Computed values

r2SCAN predicts that a Ga atom (bonded to 4 O; 3.61 Å from the defect) at an O vacancy holding two H (charge +2; as one H on metal and a hydroxyl; the missing O was bonded to 2 In and 2 Ga; nearest metals Ga at 1.8 Å, In at 2.0 Å, Ga at 2.4 Å, In at 2.6 Å and In at 3.7 Å) in amorphous InGaZnO4 (cooled at 270 K/ps) (remark: not checked against measurements; a learned potential made the glass; without the cell's charged background, about 0.2 eV higher per unit of positive charge; with the core hole its sign may differ) has an initial-state Ga 1s binding-energy shift (relative to its element's mean in the defect-free film) of 0.67 eV and an initial-state Ga 1s binding-energy shift (relative to the same atom without the defect) of 0.04 eV.